Computed values

DFT-PBE run on Sn2ZrTiO6 (R3m) finished: CBM effective mass = 1.42 m₀
DFT-PBE run on TiSiO₄ (#4), same cell size and shape as SiGeO₄ (remark: doubtful) finished: CBM effective mass = 4.72 m₀